TiBi₂(010) slab (Fddd, #70), outermost layer Bi, subsurface Ti₂Bi₂ by DFT-r2SCAN => surface energy σ 0.72 J/m²
B2 ScRh(111) slab, outermost layer half a layer of Rh, subsurface Sc by DFT-r2SCAN => surface energy σ 2.01 J/m²
Ca₄ZrN₄(133) slab (P1̄, #2), outermost layer Ca₄ZrN₄, subsurface Ca₄ZrN₄ by DFT-r2SCAN => surface energy σ 1.46 J/m²
Y₄In₂O(001) slab (P2₁/m, #11), outermost layer In, subsurface Y by DFT-r2SCAN => surface energy σ 1.02 J/m²
CrVO4-type ferric phosphate(010) slab, outermost layer half a layer of Fe, subsurface 2 O by r2SCAN+U => surface energy σ 0.85 J/m²
BaSnF6 (R-3), (14-50) surface, ending in F (out of BaSnF2) over half a plane of F, half a plane of F, BaSnF (out of BaSnF2) and 2 F by DFT-r2SCAN => surface energy σ 0.34 J/m²
Sr₃YCoO₆(112̄0) slab (R3̄c, #167), outermost layer 2 Sr, subsurface 2 O by r2SCAN+U => surface energy σ 1.05 J/m²
HfSi2O6 (C2/c), (100) surface, ending in 2 O over Si and O by DFT-r2SCAN => surface energy σ 1.12 J/m²